Computed values

crystal	case	theory	remark	⁶⁷Zn isotropic hyperfine parameter A_iso [MHz]	⁶⁷Zn HFC tensor principal value of least magnitude [MHz]	intermediate-magnitude principal value of the ⁶⁷Zn hyperfine tensor [MHz]	principal value of A(⁶⁷Zn) with the largest magnitude [MHz]
amorphous InGaZnO4	Zn atom (neighbours O at 1.86, 1.87, 2.13 and 2.16 Å; nearest metal In at 2.87 Å; 2.88 Å from the defect) at an O vacancy holding two H (charge +1; as two H on metals; the missing O was bonded to 1 Ga and 2 Zn; nearest metals Zn at 1.7 Å, Zn at 2.6 Å, Ga at 3.5 Å, Zn at 3.5 Å and Zn at 3.5 Å)	HSE06 on r²SCAN geometries	a learned potential made the glass; the isotropic part lacks core polarization; this form is never the stable one in HSE06	-3.8	-3.1	-3.7	-4.6